First-principles data

With r²SCAN on HSE06 geometries, we obtain for Al-site C paired with interstitial H in α-Al2O3 (R-3c) (charge -1, spin 1/2, about C1 symmetry, nucleus: O with 3 Al at 1.75 to 1.83 Å, 2.31 Å from the atom with the most spin) (remark: this charge is never the stable one) a ¹⁷O quadrupole coupling constant of 3.46 MHz and a Voronoi atomic spin population ρ of 0.062 electrons.
Calculations on Cu on Ga's site in beta-Ga2O3 (C2/m) (charge -1, spin 1/2, on the Ga site with 6 O at a mean 2.00 Å, about C1 symmetry, nucleus: O with 3 Ga at 1.84 to 2.02 Å and 1 Cu at 2.21 Å, 2.21 Å from the atom with the most spin) with HSE06 (remark: the sign means little, as η is near 1) yield a ¹⁷O quadrupole coupling constant of 3.31 MHz and an electric field gradient asymmetry parameter of 0.98.
Calculations on a Zn-on-Ga antisite defect in ZnGaInO4 (P2/m) (Ga and Zn ordered in rows, charge +1, spin 1, about Cs symmetry, nucleus: O with 2 Ga at 1.91 to 2.15 Å and 2 Zn at 1.97 to 2.01 Å, 2.61 Å from the atom with the most spin, mean of 2 alike) with DD-PBE0 on HSE06 geometries (remark: the sign means little, as η is near 1) yield a ¹⁷O quadrupole coupling constant of -2.67 MHz.
With HSE06, we obtain for In-site Ti paired with the O self-interstitial in cubic In2O3 (charge 0, spin 1/2, on the In site with 6 O at a mean 2.19 Å, about C1 symmetry, nucleus: O with 1 Ti at 2.10 Å, 3 In at 2.12 to 2.23 Å and 1 O at 2.40 Å, 2.4 Å from the atom with the most spin) (remark: this charge is never the stable one; the sign means little, as η is near 1) a ¹⁷O quadrupole coupling constant of -1.05 MHz and an electric field gradient asymmetry parameter of 0.97.
Calculations on Ti-site Al in anatase TiO2 (I4_1/amd) (charge +1, spin 1, about Cs symmetry, nucleus: O with 3 Ti at 1.91 to 2.00 Å, 2.73 Å from the atom with the most spin, mean of 2 alike) with HSE06 (remark: a lower, rearranged state exists; the sign means little, as η is near 1) yield a ¹⁷O quadrupole coupling constant of -1.12 MHz and an electric field gradient asymmetry parameter of 0.97.
Calculations on Zn-site Cu paired with O-site N in wurtzite ZnO (charge +2, spin 1, about Cs symmetry, nucleus: O with 1 N at 1.36 Å and 2 Zn at 2.11 Å, 1.36 Å from the atom with the most spin) with r²SCAN on HSE06 geometries yield a ¹⁷O quadrupole coupling constant of -10.6 MHz and a Voronoi atomic spin population ρ of 0.239 electrons.
With DD-PBE0 on HSE06 geometries, we obtain for Zr-site As in monoclinic ZrO2 (charge -2, spin 1/2, about C1 symmetry, nucleus: O with 3 Zr at 2.06 to 2.17 Å, 3.34 Å from the atom with the most spin) (remark: this charge is never the stable one; the sign means little, as η is near 1) a ¹⁷O quadrupole coupling constant of -0.68 MHz.
Calculations on Zr-site Al in ZrHfO4 (Pc) (polar orthorhombic phase, Hf and Zr in alternate (001) planes, charge +1, spin 1, about C1 symmetry, nucleus: O with 1 Al at 1.93 Å, 2 Hf at 2.13 to 2.42 Å and 1 Zr at 2.32 Å, 2.7 Å from the atom with the most spin) with PBEsol on HSE06 geometries (remark: a lower, rearranged state exists; the sign means little, as η is near 1) yield a ¹⁷O quadrupole coupling constant of -1.01 MHz.